The etch step (*CH2)(*O)2SiF + H2O(g) → (*CH2)(*O)SiF(OH) + *OH (H2O breaking the Si-O back bond; CH2 in place of one of the site's O neighbours) on α-cristobalite SiO2(101) with 4.9 single silanols per nm² (1.63 nm² cell) was studied in transition-state theory on HSE06-D3(BJ)//r2SCAN+rVV10 with a CCSD(T) cluster correction (remark: r2SCAN+rVV10 missed its lab check on barriers; a higher saddle may lie on the way), where its log10 reaction rate (s⁻¹ per free site, from gas, 1 Torr, 25 °C) equals -20.6, its log10 reaction rate (s⁻¹ per free site, from gas, 1 Torr, 250 °C) equals -11.1, its log10 reaction rate (s⁻¹ per free site, from gas, 1 Torr, 600 °C) equals -6.0, its base-10 logarithm of the first-order rate constant in s⁻¹ for reaction of the adsorbed reactant at 25 °C equals -19.7, its base-10 logarithm of the first-order rate constant in s⁻¹ for reaction of the adsorbed reactant at 250 °C equals -6.3 and its base-10 logarithm of the first-order rate constant in s⁻¹ for reaction of the adsorbed reactant at 600 °C equals 0.7.
Within transition-state theory on HSE06-D3(BJ)//r2SCAN+rVV10 with a ωB97M-V cluster correction, the reaction SiH3CH3(g) → SiH2CH3* + H* (dissociative adsorption) at the two atoms of one dimer (bare Ge and bare Ge) on otherwise Cl-passivated Ge(001)-2×1 surface (2.56 nm² surface cell) (remark: r2SCAN+rVV10 missed its lab check on barriers) is found to have a base-10 logarithm of the per-site rate (s⁻¹, per free site) of barrier crossing from the gas at 1 Torr and 300 °C of 1.6, a base-10 logarithm of the per-site rate (s⁻¹, per free site) of barrier crossing from the gas at 1 Torr and 400 °C of 1.6, a base-10 logarithm of the per-site rate (s⁻¹, per free site) of barrier crossing from the gas at 1 Torr and 500 °C of 1.7, a log₁₀ of the first-order rate constant for reaction from the adsorbed state, in s⁻¹, at 300 °C of 4.4, a log₁₀ of the first-order rate constant for reaction from the adsorbed state, in s⁻¹, at 400 °C of 5.6 and a log₁₀ of the first-order rate constant for reaction from the adsorbed state, in s⁻¹, at 500 °C of 6.6.